First-principles data

1. AlPS2Se2 in P222, neutral Al vacancy (next to 4 S), 24-atom cell, chemical potentials of the pure elements: r2SCAN+D3(BJ) ΔE_f 5.30 eV
2. Hf3ZrS6Se2 in Pm, neutral S self-interstitial, 24-atom cell, chemical potentials of the pure elements: rVV10 ΔE_f 1.14 eV
3. ZrTiTa2N4 in Pmm2, neutral Ta-on-Ti antisite, 32-atom cell, from the pure elements: r²SCAN ΔE_f 1.22 eV
4. intermetallic Pd4AuAl in C2/m, neutral Au vacancy, 36-atom cell, chemical potentials of the pure elements: HSE (remark: doubtful: it includes the strain energy of another functional's geometry) ΔE_f 1.49 eV
5. intermetallic Zr3AgZn2 in P4/mmm, neutral Zr vacancy (8-fold site), 24-atom cell, chemical potentials of the pure elements: SevenNet-0 (machine-learned potential) (remark: doubtful: it relaxed to a cell whose proportions differ from the given one's by over 8%) ΔE_f 1.51 eV
6. Ta2W2Mo3P7 in P3m1, neutral Ta interstitial, 56-atom cell, from the pure elements: r2SCAN+SOC ΔE_f 6.99 eV
7. intermetallic MgZr3Rh4 in R-3m, neutral Mg vacancy, 32-atom cell, chemical potentials of the pure elements: r2SCAN+SOC (remark: doubtful: it includes the strain energy of another functional's geometry) ΔE_f 1.95 eV
8. K2Te5 in C2/m, neutral Cu interstitial, 28-atom cell, K-rich: HSE (remark: doubtful: it includes the strain energy of another functional's geometry) ΔE_f 0.48 eV
9. LaAgCdP2 (lanthanum silver cadmium phosphide) in P3m1, neutral P-on-Cd antisite defect, 30-atom cell, chemical potentials of the pure elements: r²SCAN ΔE_f 2.73 eV
10. In2Al4N5As in P3m1, neutral Al vacancy (site 2 of 4), 48-atom cell, chemical potentials of the pure elements: GGA-PBEsol (remark: doubtful) ΔE_f 0.39 eV
11. La3PSe2 in Immm, neutral La vacancy (site 1 of 2), 30-atom cell, chemical potentials of the pure elements: HSE (remark: doubtful: it includes the strain energy of another functional's geometry) ΔE_f 2.98 eV
12. CdZnS2 (cadmium zinc sulfide) in P-4m2, neutral interstitial O atom, 32-atom cell, chemical potentials of the pure elements: MACE-MPA-0 (machine-learned potential) ΔE_f -0.01 eV
13. intermetallic TiRuAl2 in F-43m, neutral Ti-on-Ru antisite defect, 32-atom cell, chemical potentials of the pure elements: LAK (remark: doubtful: it includes the strain energy of another functional's geometry) ΔE_f 2.71 eV
14. intermetallic Ag9In2Ga in P4/mmm, neutral In vacancy, 24-atom cell, chemical potentials of the pure elements: GGA-PBEsol ΔE_f 1.04 eV
15. Pb5S2Se3 in Immm, neutral Pb vacancy (next to 2 S and 4 Se), 30-atom cell, from the pure elements: PET-OMAD-S (machine-learned potential) ΔE_f 1.70 eV
16. Ge11Si in C2, neutral Si vacancy, 48-atom cell, Si-rich growth conditions: rev-vdW-DF2 (remark: doubtful: it includes the strain energy of another functional's geometry) ΔE_f 1.21 eV